Compound, Symmetry, Case, Functional, Remark, Result
La2Rh2In, "P4/mbm, tetragonal", -, SOGGA, -, DOS within ~0.4 eV of EF 0.670 states/eV per atom
Mo2CoNi2Si4, Imm2, -, optB88-vdW, -, DOS within ~0.4 eV of EF 0.524 states/eV per atom
Sn2Si5C4Ge3, "P1, triclinic", "neutral silicon vacancy (site 2 of 5), calculated in a cell of 28 atoms", HISS, -, DOS within ~0.4 eV of EF 0.068 states/eV per atom
Nb3Te4, P63/m, "Mg substituting for Nb, 1 in 18", LDA, -, DOS within ~0.4 eV of EF 0.468 states/eV per atom
Zr5Se5O3, "Cm, monoclinic", -, BLYP, -, DOS within ~0.4 eV of EF 0.323 states/eV per atom
tungsten diarsenide, "C2/m, monoclinic", "zinc at the tungsten position, substitution level 1/12", r2SCAN+SOC, -, DOS within ~0.4 eV of EF 0.369 states/eV per atom
Au8Cu4Bi, C2/m, -, vdW-DF-C09, -, DOS within ~0.4 eV of EF 0.357 states/eV per atom
TiHfCN, "Pmm2, orthorhombic", "tin at the titanium position (next to 2 C and 4 N), substitution level 1/8", PBEsol, -, DOS within ~0.4 eV of EF 0.286 states/eV per atom
V2Cr2GaSe8, "Imm2, orthorhombic", -, r2SCAN, -, DOS within ~0.4 eV of EF 0.270 states/eV per atom; DOS spin polarization near EF 96.53 %; largest atomic spin magnetic moment 2.988 μ_B
CuAl2-type CuIn2, -, -, GAM, -, DOS within ~0.4 eV of EF 0.362 states/eV per atom
TiRh3In2, P4/mmm, "Ta substituting for Ti, 1 in 4", LDA, -, DOS within ~0.4 eV of EF 0.636 states/eV per atom
T′-La438, -, "selenium at the nickel position (site 2 of 2), substitution level 1/6", v2-sregTM, -, DOS within ~0.4 eV of EF 0.088 states/eV per atom; net spin magnetisation per cell 4.006 μ_B; largest atomic spin magnetic moment 0.816 μ_B
Ba6PN2, "P-1, triclinic", "neutral barium vacancy (next to 3 N), calculated in a cell of 36 atoms", PBEsol, doubtful: it relaxed to a cell whose proportions differ from the given one's by over 8%, DOS within ~0.4 eV of EF 0.551 states/eV per atom
Mg3NbIr4, "P4/mmm, tetragonal", "lead at the magnesium position (site 3 of 3), substitution level 1/12", PBEsol, -, DOS within ~0.4 eV of EF 0.201 states/eV per atom
Sc2AsSe, "P4/mmm, tetragonal", "neutral argon in an interstitial position, calculated in a cell of 32 atoms", HSE06, -, DOS within ~0.4 eV of EF 0.315 states/eV per atom
Zr3TiSb2As2, "P3m1, trigonal", "hafnium at the zirconium position (site 2 of 3), substitution level 1/12", r2SCAN+SOC, -, DOS within ~0.4 eV of EF 0.365 states/eV per atom
Ti5Ta3C4, R3m, -, PBEsol, "doubtful: the average over energy may be far from the value at the Fermi level itself, and can even change the other way", DOS within ~0.4 eV of EF 0.647 states/eV per atom
CdI2-type palladium ditelluride, -, "selenium at the tellurium position, substitution level 1/36", HISS, -, DOS within ~0.4 eV of EF 0.367 states/eV per atom
ditungsten trinitride, "Cm, monoclinic", -, vdW-DF2, "doubtful: the average over energy may be far from the value at the Fermi level itself, and can even change the other way", DOS within ~0.4 eV of EF 0.109 states/eV per atom
Ca2Ni2GaC, "Immm, orthorhombic", "neutral gallium on the calcium site, calculated in a cell of 24 atoms", LDA, -, DOS within ~0.4 eV of EF 0.439 states/eV per atom
Hf3O, P6322, -, r2SCAN, -, DOS within ~0.4 eV of EF 0.505 states/eV per atom
TaMoSe3Te, "Cm, monoclinic", -, rVV10, -, DOS within ~0.4 eV of EF 0.399 states/eV per atom
Zr3Mo3N4, "R32, rhombohedral", "tungsten at the zirconium position, substitution level 1/12", HSE03, -, DOS within ~0.4 eV of EF 0.431 states/eV per atom
Hf9Zr13Ta2N24, "P31m, trigonal", middle dopant–dopant configuration, PBEsol, -, DOS within ~0.4 eV of EF 0.272 states/eV per atom
Ca3ZnAl3Ge2, "P-62m, hexagonal", "neutral aluminum on the germanium site, calculated in a cell of 27 atoms", r2SCAN, -, DOS within ~0.4 eV of EF 0.281 states/eV per atom
Bi2Te3-type In2Te3, R-3m, "Ge substituting for In, 1 in 14", LDA, -, DOS within ~0.4 eV of EF 0.410 states/eV per atom
Pd2AuSe3, "P-3m1, trigonal", "copper at the gold position, substitution level 1/6", rev-vdW-DF2, -, DOS within ~0.4 eV of EF 0.378 states/eV per atom
A15 Cr3Ir, -, -, r2SCAN, -, DOS within ~0.4 eV of EF 1.315 states/eV per atom
RuCoPbO6, "P312, trigonal", "neutral lead self-interstitial, calculated in a cell of 27 atoms", r2SCAN-L, -, DOS within ~0.4 eV of EF 0.366 states/eV per atom; DOS spin polarization near EF 1.11 %; net spin magnetisation per cell 5.335 μ_B; largest atomic spin magnetic moment 1.255 μ_B
Ti2NbSn, "P4_2/mmc, tetragonal", "hafnium at the niobium position, substitution level 1/8", LDA, -, DOS within ~0.4 eV of EF 1.412 states/eV per atom
RhNiZn2, "P4/mmm, tetragonal", "neutral zinc on the rhodium site, calculated in a cell of 32 atoms", HSE06, -, DOS within ~0.4 eV of EF 0.198 states/eV per atom
Nb3In, Pm-3n, "Au substituting for Nb, 1 in 24", HSE06, -, DOS within ~0.4 eV of EF 0.777 states/eV per atom